Calculated properties

Compound; Space group; Method; Result
Na2CrNpSe4; P2/m, no. 10; DFT-r2SCAN; "magnitude of the spin contribution to the chromium magnetic moment in the presence of SOC 3.31 μB; magnitude of the spin contribution to the neptunium magnetic moment in the presence of SOC 3.36 μB; total spin moment (SOC included) 6.87 μB per formula unit"
ZrCoIrGa; F-43m, no. 216; DFT-r2SCAN; magnitude of the spin contribution to the cobalt magnetic moment in the presence of SOC 1.52 μB
AcAg2HgF8; P-1, no. 2; DFT-r2SCAN; "magnitude of the spin contribution to the silver magnetic moment in the presence of SOC 0.32 μB; total spin moment (SOC included) 0.98 μB per formula unit"
Cs3Ce3ThTe8; R-3m, no. 166; r²SCAN+rVV10; "magnitude of the spin contribution to the cerium magnetic moment in the presence of SOC 1.03 μB; total spin moment (SOC included) 2.98 μB per formula unit"
Fe5Ni6Ir; Immm, no. 71; DFT-r2SCAN; "magnitude of the spin contribution to the iron magnetic moment in the presence of SOC 3.01 μB; magnitude of the spin contribution to the nickel magnetic moment in the presence of SOC 0.78 μB; magnitude of the spin contribution to the iridium magnetic moment in the presence of SOC 0.68 μB; total spin moment (SOC included) 19.45 μB per formula unit"
Bi2CoPdO6; P21/c, no. 14; r²SCAN+U; magnitude of the spin contribution to the cobalt magnetic moment in the presence of SOC 2.55 μB
CsTl2NpBr6; P21/c, no. 14; r²SCAN+U; "magnitude of the spin contribution to the neptunium magnetic moment in the presence of SOC 3.65 μB; total spin moment (SOC included) 3.88 μB per formula unit"
Rb4Pu3ZrSe8; R-3m, no. 166; r²SCAN+rVV10; "magnitude of the spin contribution to the plutonium magnetic moment in the presence of SOC 4.75 μB; magnitude of the spin contribution to the zirconium magnetic moment in the presence of SOC 0.27 μB; total spin moment (SOC included) 15.55 μB per formula unit"
Zn2CoTa2O8; C2/c, no. 15; r²SCAN+U; "magnitude of the spin contribution to the cobalt magnetic moment in the presence of SOC 2.63 μB; total spin moment (SOC included) 3.00 μB per formula unit"
VWFe4; P-3m1; DFT-r2SCAN; "magnitude of the spin contribution to the vanadium magnetic moment in the presence of SOC 2.08 μB; total spin moment (SOC included) 7.24 μB per formula unit"
TlBaMnBr5; C2/c; r²SCAN+U+rVV10; magnitude of the spin contribution to the manganese magnetic moment in the presence of SOC 4.43 μB
WBr2Cl2; C2/m; r²SCAN+U+rVV10; magnitude of the spin contribution to the tungsten magnetic moment in the presence of SOC 1.17 μB
BaCuCmSe3; Cmcm, no. 63; r²SCAN+rVV10; size of the spin moment μS per curium atom with spin-orbit interaction included 6.53 μB
TlMnGeSe3; P21/m, no. 11; r²SCAN+rVV10; magnitude of the spin contribution to the manganese magnetic moment in the presence of SOC 3.94 μB
BaGaIrO6; P312, no. 149; DFT-r2SCAN; magnitude of the spin contribution to the iridium magnetic moment in the presence of SOC 0.60 μB
Ti4Au3Sn2; C2/m, no. 12; DFT-r2SCAN; magnitude of the spin contribution to the titanium magnetic moment in the presence of SOC 1.02 μB
Gd4Hf3O12; P-1, no. 2; DFT-r2SCAN; magnitude of the spin contribution to the gadolinium magnetic moment in the presence of SOC 6.80 μB
Hg2PuCl8; P-1, no. 2; r²SCAN+rVV10; "magnitude of the spin contribution to the plutonium magnetic moment in the presence of SOC 3.67 μB; total spin moment (SOC included) 3.86 μB per formula unit"
Ni2PdPt6; C2/m, no. 12; DFT-r2SCAN; magnitude of the spin contribution to the nickel magnetic moment in the presence of SOC 1.21 μB
YbCo5P3; Pnma; DFT-r2SCAN; "magnitude of the spin contribution to the ytterbium magnetic moment in the presence of SOC 0.19 μB; total spin moment (SOC included) 2.58 μB per formula unit"
SrNp2N4; I41/amd, no. 141; DFT-r2SCAN; "magnitude of the spin contribution to the neptunium magnetic moment in the presence of SOC 1.67 μB; total spin moment (SOC included) 3.85 μB per formula unit"
KPbFe2Br8; C2/m; r²SCAN+U+rVV10; magnitude of the spin contribution to the iron magnetic moment in the presence of SOC 3.72 μB
CsAgPaTe3; P21/m, no. 11; r²SCAN+rVV10; magnitude of the spin contribution to the protactinium magnetic moment in the presence of SOC 0.95 μB
NiRh4Pt5; Pmmm, no. 47; DFT-r2SCAN; magnitude of the spin contribution to the nickel magnetic moment in the presence of SOC 0.97 μB
CsNiUSe3; Cmcm, no. 63; r²SCAN+rVV10; "magnitude of the spin contribution to the nickel magnetic moment in the presence of SOC 0.79 μB; magnitude of the spin contribution to the uranium magnetic moment in the presence of SOC 1.79 μB; total spin moment (SOC included) 0.91 μB per formula unit"
Cs3Rb2PuF9; P-3m1; r²SCAN+U; "magnitude of the spin contribution to the plutonium magnetic moment in the presence of SOC 3.34 μB; total spin moment (SOC included) 3.84 μB per formula unit"
CeAc4N5; I4, no. 79; DFT-r2SCAN; magnitude of the spin contribution to the cerium magnetic moment in the presence of SOC 0.66 μB
Pa2AsN2; P-3m1, no. 164; DFT-r2SCAN; "magnitude of the spin contribution to the protactinium magnetic moment in the presence of SOC 0.23 μB; total spin moment (SOC included) 0.84 μB per formula unit"
Rb2UTe3O12; R-3m; DFT-r2SCAN; magnitude of the spin contribution to the uranium magnetic moment in the presence of SOC 0.87 μB
Tl2MnCr2Se6; C2/m; DFT-r2SCAN; "magnitude of the spin contribution to the manganese magnetic moment in the presence of SOC 3.51 μB; magnitude of the spin contribution to the chromium magnetic moment in the presence of SOC 2.93 μB; total spin moment (SOC included) 9.05 μB per formula unit"
Rb2Mn2US6; C2/m; r²SCAN+rVV10; "magnitude of the spin contribution to the manganese magnetic moment in the presence of SOC 4.02 μB; magnitude of the spin contribution to the uranium magnetic moment in the presence of SOC 1.30 μB; total spin moment (SOC included) 9.93 μB per formula unit"
La3GdHf4O14; R-3m, no. 166; DFT-r2SCAN; "magnitude of the spin contribution to the gadolinium magnetic moment in the presence of SOC 6.82 μB; total spin moment (SOC included) 6.97 μB per formula unit"